DFT results

Calculations on RuGe in Pm-3m with r2SCAN yield a shear modulus of 80.1 GPa, a Young's modulus of elasticity of 216 GPa, a Poisson ratio of 0.35, a density ρ of 10.6 g/cm3, a bulk modulus of elasticity of 234 GPa and a universal elastic anisotropy (A<sub>U</sub>) of 1.6.